First-principles data

We ran r2SCAN + Kubo-Greenwood on PBEsol geometries on Mo80O20 (amorphous) (quenched from the liquid, stationary atoms) (remark: this method missed its lab check on glasses; a learned potential made the glass) and found that its residual resistivity is 143 μΩ cm. When a Zn atom (bonded to 4 O; 3.59 Å from the defect) at an O vacancy holding one H (charge -1; as H on metal; the missing O was bonded to 1 In and 3 Zn; nearest metals Zn at 1.5 Å, Zn at 1.8 Å, In at 2.0 Å, Zn at 2.5 Å and Zn at 3.1 Å) in amorphous oxide of In and Zn in the atomic ratio 1:3 is calculated with r²SCAN (remark: such values missed their lab check; a learned potential made the glass; it may ionize in a larger cell; metals trap two of the electrons, and in HSE06 such forms are almost never as stable as charge +1), the quadrupole coupling C_Q of ⁶⁷Zn is 24.3 MHz and the field-gradient asymmetry η is 0.70. When the reaction SiH2Cl* → SiH2* + Cl* (further dissociation; following SiH2Cl2 → SiH2Cl* + Cl*; the grafted Si is bonded to three Cu of the surface) on pristine Cu(111) surface (0.88 nm² surface cell) is calculated with transition-state theory on rev-vdW-DF2//r2SCAN+rVV10 (remark: not checked against measurements), the log10 of the rate constant of crossing the barrier in s⁻¹ (100 °C) is 7.9, the log10 of the rate constant of crossing the barrier in s⁻¹ (200 °C) is 8.9, the log10 of the rate constant of crossing the barrier in s⁻¹ (300 °C) is 9.5 and the log10 of the rate constant of crossing the barrier in s⁻¹ (400 °C) is 9.9. We ran ωB97M-V//ωB97X-D3(BJ) on the gas-phase dissociation CoCl2(tmeda)⁺ → CoCl(tmeda) + Cl⁺ (tmeda: tetramethylethylenediamine) (remark: not checked against measurements) and found that its dissociation energy at 0 K is 9.32 eV. We ran r2SCAN+rVV10 on Co_4 on clean ZrN(100) (most favorable stacked or standing-up configuration) and found that its shortest Co-Co distance within the cluster is 2.22 Å, its shortest distance to a surface N atom is 1.88 Å, its net Bader charge on the cluster is -0.86 e, its net Hirshfeld spin moment on the cluster is 6.9 μB and its adhesion energy against the free cluster frozen in this shape (positive if bound) is 7.57 eV. When gaseous AgCl (name: silver monochloride) is calculated with ωB97M-V//ωB97X-D3(BJ), the Cl 3p share of the orbital emptied by vertical ionization is 93 %, the Ag 4d share of the orbital emptied by vertical ionization is 6 % and the root-mean-square radius of the orbital emptied by vertical ionization is 1.3 Å. When the gas-phase reaction InH2(nPr) → InH3 + propene is calculated with transition-state theory on ωB97M(2)//PBE0-D3(BJ) (remark: not checked against measurements), the log10 of the high-pressure rate constant in s⁻¹ (200 °C) is -2.7, the log10 of the high-pressure rate constant in s⁻¹ (300 °C) is 0.0 and the log10 of the high-pressure rate constant in s⁻¹ (400 °C) is 2.0. We ran HSE06 at r2SCAN's lattice on B on Si's site next to a vacancy of Si in diamond cubic Si (Fd-3m) (charge +1, C3v symmetry) and found that its mean distance from B to 3 Si neighbours (for the defect's B, 64-site cell, one k-point) is 2.046 Å. We ran r²SCAN on a Ga atom (bonded to 4 O; 2.66 Å from the defect) at an O vacancy (charge +2; the missing O was bonded to 3 Ga; nearest metals Ga at 1.9 Å, Ga at 2.0 Å, Ga at 2.1 Å, Ga at 2.7 Å and Ga at 2.9 Å) in amorphous Ga2O3 (a-Ga2O3) (remark: not checked against measurements; a learned potential made the glass; without the cell's charged background, about 0.2 eV higher per unit of positive charge; with the core hole its sign may differ) and found that its initial-state Ga 1s binding-energy shift (relative to its element's mean in the defect-free film) is 0.17 eV and its initial-state Ga 1s binding-energy shift (relative to the same atom without the defect) is -0.15 eV. We ran rev-vdW-DF2 on r2SCAN+rVV10 geometries on a single Ne atom on a freestanding h-BN monolayer with one N vacancy (the relaxed defect's two sides differ, and one is called the upper, in its physisorption well on the upper side) and found that its net spin moment is 1 μB. When GaH3⁻ formation through loss of neutral C2H4 in DEA to gaseous GaH3(C2H4) is calculated with PBE0-D3(BJ)//ωB97X-D3(BJ) (remark: not checked against measurements), the thermochemical threshold energy at 0 K is 0.03 eV. When the gas-phase reaction GeF4 + H2O → GeF3(OH) + HF is calculated with ωB97M(2)//PBE0-D3(BJ) (remark: not checked against measurements), the reaction enthalpy at 298 K is 11.9 kJ/mol.